Computed values

When NbRu2Al [Fm-3m] is calculated with r2SCAN, the D(E) averaged from about 0.4 eV below to about 0.4 eV above E_F is 0.079 states/eV per atom.
When trigonal InSr2 [P31m, No. 157] is calculated with HSE06, the D(E) averaged from about 0.4 eV below to about 0.4 eV above E_F is 0.691 states/eV per atom.